Simulation summary

compound & symmetry & method & formation energy [eV/atom] \\
\hline
Y$_6$GeTe$_5$ & C2/m & r2SCAN+rVV10 & -1.56 \\
Ce$_3$ThPu$_2$P$_6$ & C2/m & DFT (r2SCAN) & -1.69 \\
CuInZrTe3 & Pnma & r2SCAN+rVV10 & -0.61 \\
LaZnIn$_4$ & P2$_1$/m & DFT (r2SCAN) & -0.37 \\
Ba$_4$PaN$_4$ & C2/m & r2SCAN+rVV10 & -1.12 \\
FeCr2V3(PO4)6 & P1 & r2SCAN+U & -2.42 \\
Nb$_2$Fe$_3$Ir & R$\bar{3}$m & DFT (r2SCAN) & -0.21 \\
La$_2$NCl$_2$F & Ibam & DFT (r2SCAN) & -2.96 \\
Rb$_2$PtTeSe & Imm2 & r2SCAN+rVV10 & -0.98 \\
La$_5$Pt$_2$Sn & I4/mcm & DFT (r2SCAN) & -0.95 \\
Ca$_3$LaAg$_2$ & Pmc2$_1$ & DFT (r2SCAN) & -0.18 \\
RaCa$_2$In$_6$O$_{12}$ & P$\bar{6}$ & DFT (r2SCAN) & -2.21 \\
AuAlSe$_2$ & P2$_1$/m & r2SCAN+rVV10 & -0.56 \\
Ti$_3$VC$_2$As$_2$ & P3m1 & DFT (r2SCAN) & -0.92 \\
AgGaTe$_3$ & C2/c & r2SCAN+rVV10 & -0.15 \\
C$_4$H$_6$N$_7$NaO$_2$ & P2$_1$/c & r2SCAN+rVV10 & -0.30 \\
CaZnP$_{14}$ & Pnma & DFT (r2SCAN) & -0.26 \\
Ca$_3$Fe$_2$Ni$_4$ & C2/m & DFT (r2SCAN) & -0.02 \\
IrAs3O9 & P-1 & DFT (r2SCAN) & -1.08 \\
CsCeSn$_2$Cl$_8$ & P$\bar{1}$ & r2SCAN+U & -1.82 \\
TiNb$_3$Fe$_8$ & R3m & DFT (r2SCAN) & -0.06 \\
Ni$_4$Ag$_2$Si$_7$ & C2/m & DFT (r2SCAN) & -0.28 \\
CsYGeS$_3$ & P2$_1$/m & r2SCAN+rVV10 & -1.56 \\
La$_2$Pt$_4$B & P2$_1$/m & DFT (r2SCAN) & -1.06 \\